Within r2SCAN meta-GGA, antiperovskite Ca3BiN (Pm-3m) is found to have a shear modulus G of 52 GPa and an elastic modulus (E) of 120 GPa.